First-principles data

We ran LDA on monoclinic ordered MgGe₀.₅Si₀.₅N₂ (Pc) (-1% [100] uniaxial strain) and found that its orientationally averaged effective hole mass (harmonic average) is 1.488 m_0, its strain energy Es is 0.924 meV atom⁻¹ and its stress along the uniaxial loading direction (positive for tension) is -2.555 GPa.
When trigonal ordered In₀.₇₅Ga₀.₂₅Se (P3m1) (+0.75% [11̄00] uniaxial strain) is calculated with PBE+D3(BJ) (remark: doubtful: the gap is so narrow that the bands may be inverted), the orientationally averaged effective hole mass (harmonic average) is 0.107 m_0.
When cubic perovskite strontium titanate (+1.5% [111] uniaxial strain) is calculated with PBE, the orientationally averaged effective hole mass (harmonic average) is 1.182 m_0, the strain energy Es is 2.164 meV atom⁻¹ and the stress along the uniaxial loading direction (positive for tension) is 3.944 GPa.
We ran PW91 on rhombohedral Al1 Ga1 O3 (R3c) (under biaxial strain of +1% in the (0001) plane) and found that its orientationally averaged effective hole mass (harmonic average) is 1.601 m_0.
When tetragonal Al2 La1 Lu1 O6 (P4/mmm) is calculated with PBE (remark: doubtful), the orientationally averaged effective hole mass (harmonic average) is 0.879 m_0.
We ran PBE on a sheet of ordered Hf₀.₅Zr₀.₅Se₂ (uniaxial strain εxx = +3%, x ∥ shortest lattice vector) and found that its orientationally averaged effective hole mass (harmonic average) is 0.176 m_0, its strain energy Es is 7.558 meV atom⁻¹ and its 2D uniaxial stress σ (positive in tension) is 1.908 N/m.
When spinel Sn3N4 (Fd-3m) is calculated with PBE (remark: doubtful: the gap is so narrow that the bands may be inverted), the orientationally averaged effective hole mass (harmonic average) is 0.823 m_0.
We ran r2SCAN+D3(BJ) on hexagonal ordered Sr₀.₅Ca₀.₅O (P6̄m2) and found that its orientationally averaged effective hole mass (harmonic average) is 0.873 m_0.